Crystal	Symmetry	Case	Method	Remark	⁶⁹Ga isotropic hyperfine coupling [MHz]	b(⁶⁹Ga) (axial hf term, A∥ = a + 2b) [MHz]
beta-Ga2O3	C2/m	Al on Ga's site next to Ca on Ga's site, charge 0, spin 1/2, on the Ga site with 6 O at a mean 2.00 Å and the Ga site with 6 O at a mean 2.00 Å, about C1 symmetry, nucleus: Ga with 4 O at 1.79 to 1.88 Å, 3.37 Å from the atom with the most spin	DD-PBE0 on HSE06 geometries	the isotropic part lacks core polarization	-6.49	0.48
hexagonal gallium nitride	-	K incorporated on the Ga sublattice, charge +1, spin 3/2, about Cs symmetry, nucleus: Ga with 4 N at 1.93 to 1.95 Å, 1.95 Å from the atom with the most spin, mean of 2 alike	r²SCAN on HSE06 geometries	a state with opposed spins is lower; the ground state is unsure; the isotropic part lacks core polarization; in a test radical the isotropic part was over 25% off the all-electron value	-29.3	0.56
cubic gallium arsenide	-	complex formed by H at an interstitial site and S incorporated on the As sublattice, charge +1, spin 1/2, about C3v symmetry, nucleus: Ga with 4 As at 2.44 to 2.45 Å, 6.78 Å from the atom with the most spin, mean of 3 alike	DD-PBE0 on HSE06 geometries	this charge is never the stable one; the isotropic part lacks core polarization	43.5	3.89